Within rev-vdW-DF2//r2SCAN+rVV10, tetrakis(dimethylamido)zirconium adsorbed on a-SiO2 (4.1 OH/nm²) (1.45 nm² cell) (remark: not checked against measurements; one patch of a glass that a learned potential made; the slab has a lower form) is found to have a molecular E_ads, negative for exothermic adsorption of -1.27 eV.

the gas-phase release of a singly charged hydrogen cation from MnH(CO)⁺ to form Mn(CO) was studied in ωB97M-V//ωB97X-D3(BJ) (remark: not checked against measurements; a ligand is only loosely held, with no true bond), where its energy change on dissociation at 0 K equals 8.87 eV.

O-deficient, Ca-doped monoclinic Hf0.5Zr0.5O2 (P21/c), 3.12% of cation sites holding Ca and 1.56% of O sites empty for charge neutrality (clamped to the polar phase's (001) plane at -1% biaxial strain, in its own lowest orientation, one quasi-random Zr16Hf15CaO63 cell) was studied in LDA (remark: not checked against measurements), where its tr(ε^S)/3 (static, relative) equals 17.7, its static relative permittivity perpendicular to the film plane, strain held fixed, long axis along the normal and twofold axis lying in the plane equals 15.0, its average high-frequency dielectric constant ε∞ equals 5.10, its smallest principal value of εr^S (static) equals 14.8, its intermediate principal component of the static permittivity tensor (clamped) equals 18.8 and its greatest principal value of the static relative permittivity tensor at zero strain change equals 19.6.

MoOBr2(a) → MoBr2(a) + O(a) on the Mo(110) facet was studied in harmonic transition-state theory on rev-vdW-DF2 (remark: this method missed its lab check on barriers; the saddle has no imaginary mode on a rigid slab; the barrier may be too low, as DFT didn't follow the whole path), where its decadic logarithm of the forward rate coefficient in s⁻¹ at 200 °C equals 12.2, its decadic logarithm of the forward rate coefficient in s⁻¹ at 300 °C equals 12.2, its decadic logarithm of the forward rate coefficient in s⁻¹ at 400 °C equals 12.2 and its log₁₀(k_−1/s⁻¹), reverse step, per site with θ = 1 for each reacting adsorbate, T = 300 °C equals 6.4.

An F atom (bonded to Al and Ru of the surface) of reacted SiF4 (split into F3Si (on Ru) and F (on Al and Ru)) on clean RuAl(110) slab (coverage 1.00 per nm²) was studied in r2SCAN+rVV10 (remark: other products may be lower), where its adsorbate–substrate bond distance d(F–Al) equals 1.77 angstrom, its adsorbate–substrate bond distance d(F–Ru) equals 2.37 angstrom and its height z (z = 0 at the top heavy atom of the adsorbate-free surface) equals 1.4 angstrom.

Within a mean-field microkinetic model on optB88-vdW//rev-vdW-DF2 (worse than guessing on published processes), thermally driven ALD of Rh on Rh(111) with (1,5-cyclooctadiene)(2,4-pentanedionato)rhodium followed by N2O (doses: 10 Pa for 2 s then 100 Pa for 10 s, with 5 s purges, acac: acetylacetonate, cod: 1,5-cyclooctadiene) (remark: this model missed its lab check; the model has no sink for the precursor's carbon, so any that stays limits growth; self-limited growth) is found to have a net Rh growth per cycle at 300 °C of 1.9 atoms/nm² and a net Rh growth per cycle at 400 °C of 2.0 atoms/nm².

A substrate-free layer, 1.71 nm thick, parallel to the (0001) plane of Ru [P6_3/mmc, hexagonal] (8 atomic layers, with 7.9 O atoms/nm² adsorbed in an ordered layer on the top face) was studied in RPBE on rescaled r2SCAN geometries (remark: not checked against measurements), where its adsorption energy per O atom relative to ½ O2 (negative = bound, no ZPE) equals -2.37 eV.

The reaction Si-H* + HfCl4 → Si-Cl* + HfHCl3 at a full inhibitor layer of butylphosphonic acid (bound by BuPO3H2 + H* → PC4H10O3* + H2; 5.1 per nm²) on silicon (100) surface, 2×1 dimer reconstruction, with one hydrogen atom on each dimer atom (1.18 nm² cell, gas at 10 Pa) was studied in transition-state theory on r2SCAN+rVV10 (remark: not checked against measurements; no saddle was found; the products lie above the transition state; with estimated vibrations), where its log10(net TOF / s⁻¹) at 150 °C, without competing reactions equals -25.8, its log10(net TOF / s⁻¹) at 250 °C, without competing reactions equals -20.0 and its log10(net TOF / s⁻¹) at 350 °C, without competing reactions equals -16.0.

An O atom (bonded to 1 In, 1 Ga and 2 Zn; to 1 In, 1 Ga and 1 Zn without the defect; 2.76 Å from the defect) at interstitial H (charge -1; as H on metal; nearest metals Zn at 1.7 Å, In at 2.0 Å, Zn at 2.4 Å, Zn at 3.1 Å and Ga at 3.3 Å) in amorphous In-Ga-Zn-O (In:Ga:Zn = 1:1:4) was studied in r2SCAN (remark: such values missed their lab check; a learned potential made the glass; usually not the lowest form at this charge), where its ¹⁷O quadrupolar coupling constant C_Q equals 4.17 MHz and its EFG tensor asymmetry equals 0.75.

V_O with added H near the a-Al2O3/a-InGaZnO4 interface (6.6 Å into the amorphous InGaZnO4 from interface 2) was studied in HSE06 (remark: one site in one model; one charge is only metastable; the glass itself may hold the carrier; the passivant doesn't stay bonded at the defect; includes a wider rearrangement of the stack; this method missed its lab check), where its +3/+2 CTL referenced to the VBM of amorphous InGaZnO4 equals 3.59 eV.

Within transition-state theory on r2SCAN+rVV10, the reaction O-H* + EtI → O-C2H5* + HI (EtI = iodoethane) on a-Al2O3 (7.2 OH/nm²) (1.11 nm² cell, gas at 10 Pa) (remark: this method missed its lab check on sticking probabilities; one patch of a glass that a learned potential made; other bonds change too; the slab has a lower form) is found to have an Arrhenius parameter Ea for the rate constant from the adsorbed state at 250 °C of 0.74 eV, a log10 of the first-order pre-exponential factor for reaction of the adsorbed species in s⁻¹ at 250 °C of 12.0, a log10 of the forward rate constant from the adsorbed state (s⁻¹) at 250 °C of 4.8, a log10(k_−1/s⁻¹) for the reverse step at 250 °C of 12.1 and a log10 of the reactive sticking probability at 250 °C of -6.4.

Within CCSD(T)//ωB97X-D3(BJ), the gas-phase dissociative electron attachment e⁻ + PH(tBu) → P(tBu) + H⁻ (remark: not checked against measurements) is found to have a thermochemical threshold at 0 K of 2.49 eV.

A full inhibitor layer of 3-hexyne (bound by hexyne → C6H9* + ½ H2) on bare W(110) (1.48 nm² cell, 3.4 molecules per nm²) was studied in rev-vdW-DF2//r2SCAN+rVV10 (remark: r2SCAN+rVV10 missed its lab check on layers' densities and losses), where its mean reaction energy per molecule equals -3.43 eV and its reaction energy for reinstating the most weakly bound molecule in the layer equals -2.61 eV.

Within optB88-vdW//rev-vdW-DF2, the reaction W((CH3)3CN)2(N(CH3)2)2(g) + 2 SiHCl3(g) + 3 H2(g) → WSi2(s) + 2 CH3C(CH2)CH3(g) + 2 CH3NCH2(g) + 6 HCl(g) + 2 NH3(g) (remark: this method missed its lab check, putting depositions too far uphill) is found to have an electronic energy change of the reaction, ΔE of 7.01 eV, a ΔG at 200 °C with each gas at 1 bar of 2.39 eV, a ΔG at 300 °C with each gas at 1 bar of 1.47 eV and a ΔG at 400 °C with each gas at 1 bar of 0.55 eV.

MgAlSi [Pnma, orthorhombic] was studied in PBEsol (remark: not checked against measurements), where its Sharvin conductance per unit area through the (001) plane equals 0.597 ×10¹⁵ S/m², its Sharvin conductance per unit area through the (100) plane equals 0.320 ×10¹⁵ S/m², its Sharvin conductance per unit area through the (010) plane equals 0.697 ×10¹⁵ S/m², its Sharvin conductance per unit area through the (110) plane equals 0.619 ×10¹⁵ S/m², its Sharvin conductance per unit area through the (101) plane equals 0.449 ×10¹⁵ S/m² and its Sharvin conductance per unit area through the (011) plane equals 0.664 ×10¹⁵ S/m².

The etch step (*N)2SiF2 + HF(g) + H2O(g) → (*N)SiF3 + *NH + H2O(g) (HF breaking the Si-N back bond, with H2O as the proton's relay; once the site has reacted with 1 HF) on F/NH-terminated a-Si3N4 (4.3 F/nm², 4.3 NH/nm²) (at the Si that starts bonded to F at 1.58, F at 1.58, N at 1.72 and N at 1.74 Å, whose 1.72 Å bond breaks, 1.16 nm² cell) was studied in r2SCAN+rVV10 (remark: its edge-sharing tetrahedra may be unusually reactive; one patch of a glass that a learned potential made; one site of one small amorphous model; the surface is metastable, as it has a lower form), where its new Si-F bond length in the product equals 1.57 angstrom and its new N-H bond length in the product equals 1.01 angstrom.